Calculated properties

When Ag3 Au12 Sc1 [P4/mmm, no. 123] is calculated with r2SCAN, the g(E_F) is 0.34 per eV per atom.
We ran r2SCAN on Be2 Zr1 [P6/mmm, no. 191] and found that its g(E_F) is 0.56 per eV per atom.
When Bi1 La2 Pd4 Sn3 [P-4m2, no. 115] is calculated with r2SCAN, the g(E_F) is 0.59 per eV per atom.
When Ag6 Ba1 Sn4 [P-6m2, no. 187] is calculated with r2SCAN, the g(E_F) is 0.42 per eV per atom.
When Al1 Pd6 Si1 Sr2 [C2/m, no. 12] is calculated with r2SCAN, the g(E_F) is 0.32 per eV per atom.
When Au2 La5 Si2 [Cmce, no. 64] is calculated with r2SCAN, the g(E_F) is 0.86 per eV per atom.
We ran r2SCAN on Al1 B4 Nb3 [Pmmm, no. 47] and found that its g(E_F) is 0.51 per eV per atom.
We ran r2SCAN on Ga1 Sn1 Sr1 [P6_3/mmc, no. 194] and found that its g(E_F) is 0.17 per eV per atom.
We ran r2SCAN on Ca1 La5 Mg6 [Cmmm, no. 65] and found that its g(E_F) is 1.00 per eV per atom.
When Au5 Ni3 [Cmmm, no. 65] is calculated with r2SCAN, the g(E_F) is 0.67 per eV per atom.
When Al11 Ba1 Rh1 [C2/m, no. 12] is calculated with r2SCAN, the g(E_F) is 0.35 per eV per atom.
When Bi1 In1 Y2 [Cmcm, no. 63] is calculated with r2SCAN+rVV10, the g(E_F) is 0.48 per eV per atom.
We ran r2SCAN+U on Cu2 O24 P6 Ti3 V1 [P1, no. 1] and found that its g(E_F) is 0.23 per eV per atom.
We ran r2SCAN on Ge2 In6 Rh1 [P-62m, no. 189] and found that its g(E_F) is 0.32 per eV per atom.
We ran r2SCAN on Hf1 Mo1 Nb1 [Imma, no. 74] and found that its g(E_F) is 0.92 per eV per atom.
When Al1 V12 Zn3 [Pmmm, no. 47] is calculated with r2SCAN, the g(E_F) is 0.95 per eV per atom.
When Ag1 Pt6 Ta1 [P4/mmm, no. 123] is calculated with r2SCAN, the g(E_F) is 0.74 per eV per atom.
When V2WRu3 [P4/mmm] is calculated with r2SCAN, the g(E_F) is 0.83 per eV per atom.
When Bi4 Ge1 Y5 [I4/m, no. 87] is calculated with r2SCAN+rVV10, the g(E_F) is 0.26 per eV per atom.
When La6Sn2Te3Se [C2/m] is calculated with r2SCAN+rVV10, the g(E_F) is 0.37 per eV per atom.
We ran r2SCAN on Ge1 Ni12 Sn3 [P4/mmm, no. 123] and found that its g(E_F) is 0.43 per eV per atom.
When Y6SnSb5 [C2/m] is calculated with r2SCAN+rVV10, the g(E_F) is 0.27 per eV per atom.
We ran r2SCAN on Ga4 La1 Sc2 [Immm, no. 71] and found that its g(E_F) is 0.59 per eV per atom.
When TlPa2Cl8 [P-1] is calculated with r2SCAN+rVV10, the g(E_F) is 0.35 per eV per atom.
We ran r2SCAN on AgZnIn [P4/nmm] and found that its g(E_F) is 0.23 per eV per atom.
We ran r2SCAN on LaHfIr2Zn [I-4m2] and found that its g(E_F) is 0.49 per eV per atom.
When Mn4 Ta3 W1 [Pmmm, no. 47] is calculated with r2SCAN, the g(E_F) is 0.30 per eV per atom.
We ran r2SCAN on Co6 Ga1 Sc12 [Im-3, no. 204] and found that its g(E_F) is 0.65 per eV per atom.
When C2 Si1 V3 [P6_3/mmc, no. 194] is calculated with r2SCAN, the g(E_F) is 0.64 per eV per atom.
When Zr4CO [P2/m] is calculated with r2SCAN, the g(E_F) is 0.70 per eV per atom.
We ran r2SCAN on Ca2 Ga2 Mg3 [C2/m, no. 12] and found that its g(E_F) is 0.43 per eV per atom.
We ran r2SCAN on ScV2Pd9 [P4/mmm] and found that its g(E_F) is 0.52 per eV per atom.